Within r2SCAN meta-GGA, BaGaPdPt (R3m) is found to have a resistivity times mean free path along worst axis of 49.2 ×10⁻¹⁶ Ω m². Within r²SCAN+U, Co₂O₇PV (Cm) is found to have an elastic constant (C46) of -5.2 GPa. NbO₈Se₂Y (Cmce) was studied in r²SCAN shifted to the HSE06 gap, where its refractive index at long wavelengths equals 2.01, its electronic permittivity equals 4.04, its refractive index at 589 nm equals 2.06, its birefringence at long wavelengths equals 0.206, its birefringence at 589 nm equals 0.234 and its Abbe number equals 29. Within r2SCAN meta-GGA, In₅Sc₄Zn₂ (P2/m) is found to have a states at the Fermi level of 0.62 per eV per atom. Within HSE06 hybrid DFT, BaSrTe₄ (P4/nbm) is found to have a calculated least direct gap of 1.70 eV, a calculated band gap with spin-orbit coupling of 0.94 eV and a calculated least direct gap with spin-orbit coupling of 1.64 eV. Al₅Ga₆ (C2/m) was studied in r2SCAN meta-GGA, where its interband ε2 (0.5 eV) equals 225, its interband ε2 (0.75 eV) equals 126, its interband ε2 (1 eV) equals 92, its interband ε2 (1.25 eV) equals 71, its interband ε2 (1.5 eV) equals 55 and its interband ε2 (2 eV) equals 30. Within r²SCAN+rVV10, Y6Ir2Te3Se (C2/m) is found to have a nearest neighbours (Y–Ir) of 2.71 Å, a nearest neighbours (Y–Se) of 2.92 Å and a nearest neighbours (Y–Te) of 3.09 Å. SrReO4Cl (C2/m) was studied in r2SCAN meta-GGA, where its calculated least direct gap with spin-orbit coupling equals 2.80 eV. CrRu (Cmmm) was studied in r2SCAN meta-GGA, where its plasma frequency equals 2.51 eV, its rms Fermi velocity equals 2.00 ×10⁵ m/s, its resistivity times mean free path equals 17.9 ×10⁻¹⁶ Ω m², its lowest plasma frequency equals 2.40 eV, its highest plasma frequency equals 2.67 eV and its resistivity times mean free path along best axis equals 15.6 ×10⁻¹⁶ Ω m². Ni₅Sc₄Zr (P4/mmm) was studied in r2SCAN meta-GGA, where its states at the Fermi level equals 0.73 per eV per atom. Within r2SCAN meta-GGA, AgAuBi (P4/nmm) is found to have a plasma frequency of 6.68 eV, a rms Fermi velocity of 9.79 ×10⁵ m/s, a resistivity times mean free path of 11.2 ×10⁻¹⁶ Ω m², a lowest plasma frequency of 6.09 eV, a highest plasma frequency of 6.96 eV and a resistivity times mean free path along best axis of 10.4 ×10⁻¹⁶ Ω m². Sc₂(SeO₃)₃·3H₂O (R3c) was studied in r2SCAN meta-GGA, where its electron mass (in the ab plane) equals 13 m_e and its electron mass (along c) equals 3.9 m_e. Within r2SCAN meta-GGA, Pt₄Zn₂Zr₃ (C2/m) is found to have a colour CIELAB (L*) of 75, a colour CIELAB (a*) of 2, a colour CIELAB (b*) of 6 and a colour CIELAB (C*) of 6. Within r2SCAN meta-GGA, AlCd₂F₈Na (Cmmm) is found to have an electron effective mass of 0.56 electron masses. Ba₂In₄NiPd (Amm2) was studied in r2SCAN meta-GGA, where its electrons per atom (filled shells, In 5s) equals 1.3, its band centre from the Fermi level (filled shells, In 5s) equals -5.50 eV, its electrons per atom (filled shells, In 5p) equals 2.4 and its band centre from the Fermi level (filled shells, In 5p) equals -2.43 eV. Al₃FeSc₂ (P6₃/mmc) was studied in r2SCAN meta-GGA, where its calculated band gap equals 0.00 eV.